Calculated properties

Within r²SCAN+U, K2CeNb5O15 (P4/mbm) is found to have a magnetisation μ0M of 0.037 T.
orthorhombic Ca2Ni2In (Cmmm, #65) was studied in r2SCAN, where its magnetisation μ0M equals 0.020 T and its spin polarization of the density of states at the Fermi level equals -6 %.
EuSi2O2N2 (P1) was studied in r2SCAN, where its magnetisation μ0M equals 0.91 T.
BaAuO2 (P63/mmc) was studied in r2SCAN, where its magnetisation μ0M equals 0.12 T and its spin polarization of the density of states at the Fermi level equals -100 %.